In1 S1 Se1 Tl1 (space group No. 123), at 0.5 GPa by DFT-PBEsol -> calculated band gap 0.0 eV
Al1 Co1 Cu1 Zn1 (space group No. 99), at 8 GPa by DFT-PBE -> volume 12 Å³/atom
Mn1 O6 Rb1 Se2 (space group No. 186) by PBE+U -> largest spin moment on one atom 4.180 μB
Cd1 Pb1 Se2 (space group No. 166) by SevenNet-l3i5 (machine-learned potential) -> formation energy -0.5 eV/atom
Co8 Mo1 Ti3 (space group No. 160) by DFT-PBEsol -> density of states within about 0.4 eV of the Fermi level 1.514 states/eV per atom
Ca5 Cr2 Sb6 (space group No. 55) by DFT-PBE -> lattice constant a 12.00 Å, lattice constant b 13.96 Å, lattice constant c 4.551 Å
InAg7O4 (space group C2/m) by DFT-PBE (remark: doubtful: the gap is so narrow that the bands may be crossed or inverted) -> calculated band gap 0.0 eV
Nb1 S8 Ti1 W2 (space group No. 156), -1% biaxial strain in the (0001) plane by PBE+D3(BJ) -> volume 18 Å³/atom